| formula | symmetry | theory | result |
|---|---|---|---|
| BaTi2SnO6 | R3m | r²SCAN with independent particles and HSE06's gap | high-frequency dielectric constant ε_∞ in the independent-particle approximation 5.66; Abbe number V_d 13.0; polarization-dependent absorption edge shift 0.08 eV; theoretical maximum solar cell efficiency for a film 500 nm thick 5.4 %; linear absorption coefficient at a wavelength of 589 nm 0.00 per μm |
| LiICl2 | No. 166 | an independent-particle absorption spectrum (r²SCAN+rVV10, shifted to HSE06's gap) | high-frequency dielectric constant ε_∞ in the independent-particle approximation 4.03; polarization-dependent absorption edge shift 1.96 eV; calculated offset of the absorption edge above E_g 1.13 eV |
| ZnInGaTe4 | No. 82 | r²SCAN+rVV10 with independent particles and r²SCAN+rVV10's gap | high-frequency dielectric constant ε_∞ in the independent-particle approximation 9.55; polarization-dependent absorption edge shift 0.26 eV |
| clinopyroxene CaZnGe2O6 | No. 15 | r²SCAN with independent particles and HSE06's gap | high-frequency dielectric constant ε_∞ in the independent-particle approximation 3.26; Abbe number V_d 47.0; polarization-dependent absorption edge shift 0.36 eV; linear absorption coefficient at a wavelength of 589 nm 0.00 per μm |